Task: estimate the DFT (r2SCAN) result for tetragonal intermetallic Pt2CuZn5 (space group #139).
Answer: nearest-neighbour bond length d(Cu–Zn) 2.61 angstrom, distance between nearest zinc atoms 2.61 angstrom and nearest-neighbour bond length d(Pt–Zn) 2.63 angstrom